Simulation summary

Bi-doped ZnO (P63mc, 2.78% of Zn sites substituted, 1.2×10²¹ cm⁻³), neutral dopants arranged periodically, fixed undoped r2SCAN cell, without spin-orbit interaction / HSE06 on r²SCAN geometries (remark: not checked against measurements) / Bi p level center in the CB above the VBM 4.85 eV / bottom of the Bi p level in the conduction band (above the valence band edge) 4.84 eV / top of the Bi p level in the conduction band above the valence band edge 4.86 eV / Bi p level filling (conduction band) 0.0 % / share on Bi of the Bi p level in the conduction band 35 %